Calculated properties

Compound, Symmetry, System, Method, Remark, E_f [eV]
PbSiC2, R3m, "neutral Pb-on-Si antisite, under -1% of biaxial strain in the (0001) plane (on the ordered crystal's own axes), 28-atom cell, from the pure elements", GGA-PBEsol, doubtful: it includes the strain energy of another functional's geometry, 2.61
TiGeCSi, "P3m1, #156", "neutral Si vacancy (VSi), 36-atom cell, chemical potentials of the pure elements", PET-MAD-S 1.6 (machine-learned potential), -, 1.98
beta-Si3N4, P63/m, "neutral Si vacancy, 28-atom cell, Si-rich", SevenNet-l3i5 (machine-learned potential), -, 10.94
In4YGaAl6N12, "P1, #1", "neutral N vacancy (VN) (site 8 of 12), 24-atom cell, chemical potentials of the pure elements", PET-OMat-S (machine-learned potential), -, 3.86
GaAl6P7 (gallium aluminum phosphide), "Cm, #8", "neutral P vacancy (VP) (site 3 of 7), 42-atom cell, chemical potentials of the pure elements", GGA-PBE, doubtful: it includes the strain energy of another functional's geometry, 3.74
Ca3P2O8, R-3m, "neutral Ca vacancy (10-fold site), 52-atom cell, from the pure elements", MACE-MPA-0 (machine-learned potential), -, 7.67
zinc-blende GaP, "F-43m, #216", "neutral Ga vacancy (VGa), 32-atom supercell, P-rich conditions", PET-OMat-S (machine-learned potential), -, 3.44
ordered Sn0.25Ge0.375Si0.375, "P3m1, #156", "neutral Si vacancy (VSi) (site 1 of 3), 32-atom cell, chemical potentials of the pure elements", MACE-MPA-0 (machine-learned potential), -, 1.95
NbWTe4 (niobium tungsten telluride), "P-6m2, #187", "neutral W-on-Nb antisite defect (WNb), 24-atom cell, chemical potentials of the pure elements", r²SCAN, doubtful: it includes the strain energy of another functional's geometry, 1.11
Zn3S2Se, "I-4m2, #119", "neutral S self-interstitial (S_i), (001) biaxial strain ε = -1.5%, 30-atom cell, relative to the pure elements", SevenNet-0+D3(BJ) (machine-learned potential), -, 1.74
wurtzite AlN, -, "neutral Al self-interstitial (Al_i), (0001) biaxial strain ε = +1%, 36-atom cell, Al-rich limit", r2SCAN+D3(BJ), doubtful: it includes the strain energy of another functional's geometry, 10.32
Ru4GeSi3, R3, "neutral Ru vacancy (next to 2 Ge, 6 Ru and 5 Si), 32-atom cell, from the pure elements", BLYP, doubtful: it includes the strain energy of another functional's geometry, 0.10
ThRhSi3 (thorium rhodium silicide), "I4mm, #107", "neutral Si-on-Rh antisite defect (SiRh), 25-atom cell, chemical potentials of the pure elements", r2SCAN+SOC, doubtful: it includes the strain energy of another functional's geometry, 4.27
V2CoNiSi2 (vanadium cobalt nickel silicide), "P-4m2, #115", "neutral Co vacancy (Vac_Co), 24-atom cell, chemical potentials of the pure elements", GGA-PBE, -, 1.78
Ag6ZnSn, Pmm2, "neutral Ag-on-Sn antisite, 32-atom cell, from the pure elements", PBE+D3, doubtful: it includes the strain energy of another functional's geometry, -0.21
tetradymite-type Sb2SeTe2, -, "neutral Se-on-Sb antisite defect (SeSb), (0001) biaxial strain ε = +2%, 35-atom cell, relative to the pure elements", PBE+D3(BJ), -, 1.21
Ge3Si4, "P1, #1", "neutral Si vacancy (VSi) (site 2 of 8), 28-atom supercell, Si-rich conditions", r²SCAN, -, 3.06
GeC, -, "neutral Ge vacancy in a sheet, 32-atom cell, C-rich", LDA, doubtful: it includes the strain energy of another functional's geometry, 10.32
Ba2ZrSnO6 (barium zirconium tin oxide), "Fm-3m, #225", "neutral Sn vacancy (VSn), 40-atom cell, chemical potentials of the pure elements", GGA-PBEsol, doubtful: it includes the strain energy of another functional's geometry, 11.37
HfZrCN, "R3m, #160", "neutral N vacancy (VN), 28-atom cell, chemical potentials of the pure elements", revPBE, doubtful: it includes the strain energy of another functional's geometry, 3.06
ordered Hf0.5Zr0.5S2, "P-3m1, #164", "neutral Hf vacancy (VHf), (0001) biaxial strain ε = +1.5%, 24-atom cell, relative to the pure elements", PBE+D3(BJ), -, 7.29
CaF2-type NiSi2, -, "neutral Si vacancy (VSi), 24-atom supercell, Si-rich conditions", GGA-PBEsol, -, 1.04
Ga5AlN6, P31m, "neutral Ga vacancy (site 2 of 2), 36-atom cell, from the pure elements", PBE+D3(BJ), doubtful: it includes the strain energy of another functional's geometry, 7.67
Li4Cd2SiGeO8, Pm, "neutral Cd vacancy (site 1 of 2), 32-atom cell, from the pure elements", GGA-PBE, doubtful: it includes the strain energy of another functional's geometry, 5.01
RbNiCl3, P63/mmc, "neutral Rb vacancy, 30-atom cell, from the pure elements", r²SCAN, doubtful: it includes the strain energy of another functional's geometry, 5.17
Cu3TeS3Cl, "R3m, #160", "neutral Cu vacancy (VCu), 32-atom cell, chemical potentials of the pure elements", PBE+D3, doubtful: it includes the strain energy of another functional's geometry, 0.55
cubic SrTiO3, -, "neutral Sr vacancy (VSr), 40-atom cell, chemical potentials of the pure elements", TPSS, doubtful: it includes the strain energy of another functional's geometry, 8.67
BaCd2CSe, P3m1, "neutral Cd vacancy (3-fold site), under -1% of biaxial strain in the (0001) plane (on the ordered crystal's own axes), 30-atom cell, from the pure elements", MACE-MPA-0 (machine-learned potential), -, 0.35
InAlAsSb, "P3m1, #156", "neutral In vacancy (VIn) (next to 4 As), 36-atom cell, chemical potentials of the pure elements", LDA, doubtful: it includes the strain energy of another functional's geometry, 3.35
ilmenite-type LiAsO3, "R-3, #148", "neutral As vacancy (VAs), 40-atom cell, chemical potentials of the pure elements", PET-OMat-S (machine-learned potential), -, 10.88
rhombohedral GeTe, -, "neutral Ge vacancy (VGe), (0001) biaxial strain ε = +1%, 32-atom cell, Te-rich limit", LAK, doubtful: it includes the strain energy of another functional's geometry, 0.06
WMo3S6Se2, "P3m1, #156", "neutral W-on-Mo antisite defect (WMo) (site 2 of 3), 36-atom cell, chemical potentials of the pure elements", GGA-PBE, doubtful: it includes the strain energy of another functional's geometry, 0.28